Simulation summary

a learned potential, on slabs that it relaxed and DFT didn't predicts that Gd2O3 (P21/m) has a mean surface energy of the equilibrium shape, from slabs that a learned potential relaxed and DFT didn't of 1.09 J/m², a share of the equilibrium shape on its main form of face, from slabs that a learned potential relaxed and DFT didn't of 43 %, a flatness of the equilibrium shape, from slabs that a learned potential relaxed and DFT didn't of 1.78, an elongation of the equilibrium shape, from slabs that a learned potential relaxed and DFT didn't of 1.01 and a sphericity of the equilibrium shape, from slabs that a learned potential relaxed and DFT didn't of 0.87.
DFT-r2SCAN predicts that Ca3AlAs3 (Pnma) has a bulk modulus of 50 GPa.
DFT-r2SCAN gives PtBaSb (I41md) a density of 8.62 g/cm³, an energy above competing phases of -61 meV/atom, a cohesive energy of 4.51 eV/atom and a states at Fermi level of 0.50 per eV per atom.
band alignment (HSE06, as a correction to r²SCAN+rVV10) gives the (11-20) surface plane of lithium antimonate (R3c) (against: InP) (remark: about 1.4 eV more on a face of like energy) a barrier for electrons from InP by HSE06 at the most stable face of -1.49 eV and a limiting barrier from InP by HSE06 of -1.49 eV.
r²SCAN+U predicts that tetragonal WO3 (P4/ncc) has a net magnetic moment of 0.0 μB per atom.
DFT-r2SCAN predicts that AlZnON (R32) has a formation energy of -1.6 eV per atom.
DFT-HSE06 predicts that InZnAgO3 (R3m) has a computed least direct gap of 2.39 eV and a computed band gap with spin-orbit coupling of 1.90 eV.
DFT-r2SCAN predicts that AgY2Si3 (P6/mmm) has a volume of 20 Å³ per atom.
DFT-r2SCAN gives NiNd2GeO6 (P21/c) a density of 7.44 g/cm³ and an energy above competing phases of -7 meV/atom.
DFT-r2SCAN predicts that NaSi2N3 (Cmc21) has a formation energy of -1.2 eV per atom.
DFT-r2SCAN gives interstitial Cu in CaBi2O6 (Pnma) (remark: may include the filling of a band) a binding energy of one added Cu atom of 0.30 eV.
a learned potential, on slabs that it relaxed and DFT didn't predicts that bismuth iron garnet (Bi3Fe5O12) has a mean surface energy of the equilibrium shape, from slabs that a learned potential relaxed and DFT didn't of 1.17 J/m², a share of the equilibrium shape on its main form of face, from slabs that a learned potential relaxed and DFT didn't of 38 %, a flatness of the equilibrium shape, from slabs that a learned potential relaxed and DFT didn't of 1, an elongation of the equilibrium shape, from slabs that a learned potential relaxed and DFT didn't of 1 and a sphericity of the equilibrium shape, from slabs that a learned potential relaxed and DFT didn't of 0.97.
DFT-r2SCAN gives Sc10CsTe12 (P-3) a bulk modulus of 52 GPa.
DFT-r2SCAN predicts that the (1 1 -2) surface plane of ZnNi10V3 (C2/m) (NM calculation) has a work function of 5.1 eV.
DFT-r2SCAN predicts that potassium trimolybdate (C2/c) has a bulk modulus of 25 GPa.
DFT-r2SCAN gives AlAuS2 (P63/mmc) a volume of 19 Å³ per atom.